Simulation summary

Task: estimate the HSE06 + one-dimensional multiphonon theory result for Pd on the Sn site (Pd_Sn) in rutile tin(IV) oxide (net spin 1 μB at charge +1 and 0 μB at charge 0) (remark: other routes probably dominate; depends on where the coupling is taken; such values missed their lab check badly, and real capture can be far faster).
Answer: hole capture cross section by direct multiphonon emission at 150 K for the defect in charge state 0 4.9e-19 cm², hole capture cross section by direct multiphonon emission at 450 K for the defect in charge state 0 1.7e-18 cm², hole trapping coefficient at 300 K via direct multiphonon emission, trap charge state 0 prior to capture 1e-11 cm³/s and local Arrhenius activation energy of the cross-section for capturing a hole at charge 0, near 300 K 0.03 eV

Task: estimate the HSE06 + one-dimensional multiphonon theory result for the Mg-Si pair (Mg_Si–Si_C) in 4H-carborundum (space group P63mc, no. 186) (on the quasi-cubic site of C and the quasi-cubic site of Si, net spin 0 μB at charge 0 and 1 μB at charge -1) (remark: other routes probably dominate; such values missed their lab check badly, and real capture can be far faster).
Answer: hole capture cross section by direct multiphonon emission at 150 K for the defect in charge state -1 3.4e-21 cm², hole capture cross section by direct multiphonon emission at 450 K for the defect in charge state -1 6.8e-21 cm², hole trapping coefficient at 300 K via direct multiphonon emission, trap charge state -1 prior to capture 3.4e-14 cm³/s and local Arrhenius activation energy of the cross-section for capturing a hole at charge -1, near 300 K 0.02 eV

Q: What does HSE06 + one-dimensional multiphonon theory give for a vacancy of O next to interstitial H in α-quartz SiO2 (space group P3221) (net spin 0 μB at charge +1 and 1 μB at charge 0) (remark: one charge is never the lowest (negative U); one vibration describes it poorly; from an extrapolated curve; such values missed their lab check badly, and real capture can be far faster)?
A: The direct MPE electron capture cross section at 150 K (initial charge +1) is 1.6e-14 cm².